First-principles data

r2SCAN run on Al3RuSc12 (P4/mmm, No. 123) finished: Ru atomic magnetic moment μ(Ru) = 0.17 μ_B
r²SCAN+U run on CoCs2TeO6 (C2/m, No. 12) finished: energy above the convex hull = 41 meV atom⁻¹, D_calc = 4.95 g/cc, formation energy with SOC = -1.388 eV atom⁻¹
r2SCAN run on Pb3Th (Pm-3m, No. 221) finished: V_zz at the Th nucleus = 0.00 ×10²¹ V/m², V_zz at the Pb nucleus = 48.7 ×10²¹ V/m², Pb quadrupolar asymmetry parameter η_Q = 0.00
r2SCAN run on Cs2SeO3 (P-3m1, No. 164) finished: linear pressure coefficient of E_g = -3.8 meV/GPa, theoretical hydrostatic deformation potential of the gap (dE_g/dlnV) = 0.08 eV, theoretical a_V (lowest direct gap) = -0.95 eV, bulk modulus B = 22.1 GPa
r2SCAN run on In5Ag2Sr (Immm, No. 71) finished: L* = 89, a* value = -1, b* = 5, metric chroma C*_ab = 5
r2SCAN run on BaC2O4 (P-1, No. 2) finished: electron density-of-states effective mass = 5.7 m₀, effective density of states in the conduction band at 300 K = 3.4e+20 cm^-3, energy separation to the next conduction band = 0.12 eV, hole eff. mass = 3.3 m₀, hole density-of-states effective mass = 6.5 m₀, effective valence band density of states (300 K) = 4.2e+20 cm^-3
r2SCAN run on InMg7 (P-6m2, No. 187) finished: rigidity modulus = 21.2 GPa, tensile modulus = 54.3 GPa, Poisson's ratio = 0.28, D_calc = 2.64 g/cc, bulk modulus B = 42.0 GPa, elastic anisotropy (universal index) = 0.13
r2SCAN run on Mn2VB4 (Immm, No. 71) finished: Fermi-level DOS projected onto V 3d orbitals (per eV per V atom) = 0.54, Fermi-level DOS projected onto Mn 3d orbitals (per eV per Mn atom) = 0.48, Fermi-level DOS projected onto B 2p orbitals (per eV per B atom) = 0.056
r2SCAN run on ScMnLa2S5 (Cmc2_1, No. 36) finished: S 3p orbital occupancy per atom = 4.7, normalized first moment of the occupied S 3p projected density of states about E_F = -4.62 eV
r2SCAN run on WTi2Sc (P4/mmm, No. 123) finished: ΔH_f = 0.09 eV atom⁻¹
r2SCAN run on HfMnCo4 (F-43m) finished: Hf atomic magnetic moment μ(Hf) = -0.33 μ_B, Mn atomic magnetic moment μ(Mn) = 3.76 μ_B, Co atomic magnetic moment μ(Co) = 1.71 μ_B
r²SCAN+rVV10 run on RuAgRbBr6 (C2, No. 5) finished: V_zz at the Ru nucleus = -15.9 ×10²¹ V/m², Ru quadrupolar asymmetry parameter η_Q = 0.96, magnitude of C_Q(Ru) = 177 MHz, maximum ruthenium nuclear quadrupole resonance (NQR) frequency = 47.2 MHz
r2SCAN run on Ni3Fe (Pnma, No. 62) finished: V_zz at the Fe nucleus = 1.81 ×10²¹ V/m², Fe quadrupolar asymmetry parameter η_Q = 0.80
r2SCAN run on Na3Th2PuN6 (C2/m) finished: V_zz at the Th nucleus = 62.8 ×10²¹ V/m², Th quadrupolar asymmetry parameter η_Q = 0.10, magnitude of C_Q(Th) = 4719 MHz, maximum thorium nuclear quadrupole resonance (NQR) frequency = 1413 MHz
r²SCAN+rVV10 run on Ag2MnSnSe4 (Pmn21) finished: energy above the convex hull = 22 meV atom⁻¹, cohesive energy (E_coh) = 3.43 eV atom⁻¹, D_calc = 5.52 g/cc, formation energy with SOC = -0.422 eV atom⁻¹
r2SCAN run on Ba2(CO3)F2 (Pbcn) finished: nearest-neighbour bond length d(C–O) = 1.29 angstrom, nearest-neighbour bond length d(Ba–F) = 2.62 angstrom
r²SCAN+rVV10 run on Ta3Br7 (Cmce, No. 64) finished: rigidity modulus = 16.7 GPa, tensile modulus = 39.8 GPa, Poisson's ratio = 0.19, D_calc = 6.76 g/cc, bulk modulus B = 19.0 GPa, elastic anisotropy (universal index) = 0.88
r²SCAN+U run on MgMnV(PO4)2F2 (P-1) finished: bulk modulus = 106 GPa
r2SCAN run on In5Ir (I4/mcm, No. 140) finished: ε_2 at 0.5 eV excluding the intraband (Drude) term = 60, ε_2 at 0.75 eV excluding the intraband (Drude) term = 41, ε_2 at 1 eV excluding the intraband (Drude) term = 24, ε_2 at 1.25 eV excluding the intraband (Drude) term = 21, ε_2 at 1.5 eV excluding the intraband (Drude) term = 24, ε_2 at 2 eV excluding the intraband (Drude) term = 38
r2SCAN run on PtPdBa (Imma, No. 74) finished: ΔH_f = -0.77 eV atom⁻¹
r2SCAN run on IrCa2O4 (Pbca, No. 61) finished: energy above the convex hull = 51 meV atom⁻¹, cohesive energy (E_coh) = 5.47 eV atom⁻¹, D_calc = 6.33 g/cc, formation energy with SOC = -2.260 eV atom⁻¹
HSE06 run on K2Pb(SO4)2 (R-3m) finished: theoretical bandgap = 6.06 eV
r2SCAN run on Ga3Ag2Y3 (Cmcm, No. 63) finished: wavelength at the reflectance minimum = 430 nm, dip reflectivity R_dip = 36 %
r2SCAN run on YSrB12 (Fm-3m, No. 225) finished: V_zz at the Sr nucleus = 0.00 ×10²¹ V/m², V_zz at the Y nucleus = 0.00 ×10²¹ V/m², V_zz at the B nucleus = -1.16 ×10²¹ V/m², B quadrupolar asymmetry parameter η_Q = 0.14, magnitude of C_Q(B) = 1.14 MHz, maximum boron nuclear quadrupole resonance (NQR) frequency = 0.571 MHz
r2SCAN run on Dy4RhIn (F-43m) finished: C11 = 112 GPa, C12 = 44.3 GPa, C44 = 33.8 GPa
r²SCAN+U run on CrCuF6 (P-1, No. 2) finished: magnitude of C_Q(Cr) = 30.0 MHz, maximum chromium nuclear quadrupole resonance (NQR) frequency = 15.3 MHz
r2SCAN run on Co2ScC (P6_222, No. 180) finished: bulk modulus = 189 GPa
HSE06 run on YLiI4 (P2/m, No. 10) finished: theoretical bandgap = 3.01 eV
r2SCAN run on CuNi2Ca (R-3m, No. 166) finished: ε_2 at 0.5 eV excluding the intraband (Drude) term = 44, ε_2 at 0.75 eV excluding the intraband (Drude) term = 52, ε_2 at 1 eV excluding the intraband (Drude) term = 50, ε_2 at 1.25 eV excluding the intraband (Drude) term = 35, ε_2 at 1.5 eV excluding the intraband (Drude) term = 26, ε_2 at 2 eV excluding the intraband (Drude) term = 18
r2SCAN run on BiGa3 (P6_3/mmc, No. 194) finished: width of the hyperbolic region = 0.00 eV, average interband ε₂ between 800 and 2500 nm = 80
r²SCAN+rVV10 run on CmSCl (P21/c) finished: electron effective mass along [001] = 3.7 m₀, effective electron mass along a* = 10 m₀, b-axis electron effective mass = 13 m₀
HSE06 run on AlCoY2O6 (P2_1/c, No. 14) finished: theoretical minimum direct band gap = 4.22 eV, theoretical energy gap including spin-orbit interaction = 4.20 eV